* rhombohedral Cr2AlC (space group R3m): r2SCAN avg. on-site spring constant k of Cr 258 N/m, avg. on-site spring constant k of Al 129 N/m, avg. on-site spring constant k of C 270 N/m
* hexagonal Mg15Si (space group P-6m2): r2SCAN dω/dP of the highest-frequency phonon 10.0 cm-1/GPa, Grüneisen parameter of the highest-frequency mode 1.50, smallest Gruneisen parameter of phonon modes at 50 cm-1 and above 1.2, bulk modulus B 42 GPa
* hexagonal Y3MnGaS7 (space group P63), at 600 K: r2SCAN κL,a 0.92 W/mK, b-axis lattice thermal conductivity 0.92 W/mK, lattice thermal conductivity along [001] 1.4 W/mK
* orthorhombic In4S3 (space group Pnnm), at 300 K: r2SCAN+rVV10 50% quantile of the κL-weighted phonon frequency distribution for a 100 nm grain size 40 cm^-1, 90% quantile of the κL-weighted phonon frequency distribution for a 100 nm grain size 103 cm^-1
* tetragonal ZrTi2Pt4Sb4 (space group I-42m), p-type conduction: r2SCAN+SOC (remark: The undoped crystal's own electrons and holes change the coefficient by 10 μV/K or more up to 10¹⁹ per cm³ at 900 K, and the second set's often at heavier doping and lower temperature too. Those values hang on the gap, and on giving electrons and holes the same relaxation time. HSE06 gives these bands a gap of 1.40 eV) thermoelectric power (TEP) at 600 K with doping of 1e+18 per cubic centimetre 707 μV/K, thermoelectric power (TEP) at 600 K with doping of 1e+19 per cubic centimetre 510 μV/K, thermoelectric power (TEP) at 600 K with doping of 1e+20 per cubic centimetre 317 μV/K, thermoelectric power (TEP) at 600 K with doping of 1e+21 per cubic centimetre 147 μV/K
* orthorhombic AgTa3O8 (space group Ibam), at 600 K: r2SCAN single-grain lattice thermal conductivity κl (a axis, 100 nm grain) 2.3 W/mK, b-axis κph within one 100 nm crystallite 1.9 W/mK, c-axis lattice thermal conductivity of a single 100 nm grain 2.1 W/mK
* orthorhombic Mg3Sn2O7 (space group Cmc21), conduction-band electrons: r2SCAN+SOC thermoelectric power (TEP) at 900 K with doping of 1e+18 per cubic centimetre -495 μV/K, thermoelectric power (TEP) at 900 K with doping of 1e+19 per cubic centimetre -299 μV/K, thermoelectric power (TEP) at 900 K with doping of 1e+20 per cubic centimetre -126 μV/K
* SiB3 (space group Imma), holes: r2SCAN+SOC thermoelectric power (TEP) at 300 K with doping of 1e+18 per cubic centimetre 503 μV/K, thermoelectric power (TEP) at 300 K with doping of 1e+19 per cubic centimetre 307 μV/K, thermoelectric power (TEP) at 300 K with doping of 1e+20 per cubic centimetre 136 μV/K, thermoelectric power (TEP) at 300 K with doping of 1e+21 per cubic centimetre 75 μV/K
* double perovskite Ba2LuRuO6, at 600 K: r2SCAN cubic-to-harmonic force ratio in percent at classical thermal displacements 22, four-phonon percentage of the total scattering rate of heat-carrying phonons 20, percentage of κ_lat carried by phonon coherences 10
* orthorhombic ordered Hg0.5Zn0.5S (space group Pmc21): r2SCAN spontaneous polarisation 59.2 μC cm⁻², ferroelectric switching barrier (upper bound) 148 meV per atom, upper bound on the polar well depth 148 meV per atom, ideal polarisation reversal field (upper limit) 27.4 MV/cm, excess energy of the non-polar reference phase over the polar crystal 148 meV per atom
* tetragonal MnTaWO6 (space group P42nm): r2SCAN+U and HSE06 maximum squared thickness-shear coupling factor 0.2 %, largest thin-film piezoelectric coefficient e31,f 0.59 C/m2, maximum energy harvesting figure of merit 1.5 GPa
* gamma-Ca2SiO4 (space group Pnma), O(1s) photoemission peak, reference: IrO2, in space group 136: r2SCAN binding energy with respect to the top of the valence band 528.40 eV, ΔBE -1.60 eV, ΔBE (initial-state contribution) -4.15 eV, final-state screening contribution to the chemical shift 2.56 eV
* wurtz-stannite AgCd2GaSe4: r2SCAN+SOC (remark: The undoped crystal's own electrons and holes change the coefficient by 10 μV/K or more up to 10¹⁸ per cm³ at 900 K, and the second set's often at heavier doping and lower temperature too. Those values hang on the gap, and on giving electrons and holes the same relaxation time. r2SCAN usually makes a gap too narrow. HSE06 gives these bands a gap of 1.46 eV) thermopower S (undoped, T = 600 K) -661 μV/K, thermopower S (undoped, T = 900 K) -458 μV/K
* orthorhombic Ca3InP3 (space group Pnma), p-type conduction: HSE06+SOC thermoelectric power (TEP) at 600 K with doping of 1e+18 per cubic centimetre 570 μV/K, thermoelectric power (TEP) at 600 K with doping of 1e+19 per cubic centimetre 373 μV/K, thermoelectric power (TEP) at 600 K with doping of 1e+20 per cubic centimetre 190 μV/K, thermoelectric power (TEP) at 600 K with doping of 1e+21 per cubic centimetre 61 μV/K
* La2BiInO7 (space group Imma): r2SCAN maximum phonon frequency 655 cm^-1, centroid of the phonon DOS 295 cm^-1, first-moment Debye temperature 566 K, maximum phonon gap width Δω_max 30 cm^-1, zero-point vibrational energy 54.9 meV per atom, specific heat at constant volume at 298 K 0.317 J g⁻¹ K⁻¹
* BaTi2(P2O7)2 (space group C2/c): r2SCAN+U (remark: without LO-TO splitting) highest optical phonon frequency at Γ 1242 cm^-1
* tetragonal Ti5GaSb2 (space group I4/mcm): r2SCAN Ti root mean square displacement (1D RMSD) at 0 K 0.043 Å, Ga root mean square displacement (1D RMSD) at 0 K 0.039 Å, Sb root mean square displacement (1D RMSD) at 0 K 0.034 Å
* triclinic BaAgPdF6 (space group P1): r2SCAN and HSE06 high-frequency dielectric constant 3.04, ε0 − ε∞ 8.26, refractive index n 1.74, linear birefringence 0.083, optical reflectivity at photon energies below Eg 0.073, electronic contribution to the polarizability 12.4 Å³ per formula unit
* o-MgB12C2: HSE06 high-frequency dielectric constant 7.08, refractive index n 2.66, linear birefringence 0.104, optical reflectivity at photon energies below Eg 0.206, electronic contribution to the polarizability 17.4 Å³ per formula unit
* monoclinic LiAs (space group P21/c), p-type conduction: HSE06+SOC thermoelectric power (TEP) at 600 K with doping of 1e+18 per cubic centimetre 579 μV/K, thermoelectric power (TEP) at 600 K with doping of 1e+19 per cubic centimetre 382 μV/K, thermoelectric power (TEP) at 600 K with doping of 1e+20 per cubic centimetre 191 μV/K, thermoelectric power (TEP) at 600 K with doping of 1e+21 per cubic centimetre 59 μV/K
* orthorhombic RbAuO2 (space group Cmcm), conduction-band electrons: r2SCAN+SOC thermoelectric power (TEP) at 300 K with doping of 1e+18 per cubic centimetre -634 μV/K, thermoelectric power (TEP) at 300 K with doping of 1e+19 per cubic centimetre -437 μV/K, thermoelectric power (TEP) at 300 K with doping of 1e+20 per cubic centimetre -247 μV/K, thermoelectric power (TEP) at 300 K with doping of 1e+21 per cubic centimetre -102 μV/K
* tetragonal YOCl: r2SCAN specific heat at constant volume at 298 K 0.456 J g⁻¹ K⁻¹
* tetragonal Ba2Ag2SeSF2 (space group P4mm): r2SCAN largest linear electro-optic coefficient 0.53 pm/V, maximum electro-optic figure of merit n³r 6.33 pm/V, largest electro-optic n³r normalised to the permittivity along the field 0.51 pm/V
* farringtonite (Mg3(PO4)2): r2SCAN specific heat capacity at 300 K 0.804 J g⁻¹ K⁻¹